{"formula": "Ni3Co6WTi2", "sg": "R3m, no. 160", "xc": "DFT-PBEsol", "lowest optical phonon at the zone centre (negative if imaginary) [cm⁻¹]": 127.2}